Simulation summary

When cubic AuPt3 in Pm-3m is calculated with r²SCAN, the density of states within about 0.2 eV of the Fermi energy is 0.969 states/eV per atom, the mean Fermi speed is 4.254 10⁵ m/s, the G_H is 53.00 GPa, the E_VRH is 147.8 GPa, the C11 is 282.6 GPa and the C12 is 210.6 GPa.
When trigonal AsGa2InP2 in P3m1 (at 6 GPa) is calculated with r²SCAN, the mean atomic volume is 21 Å³/atom.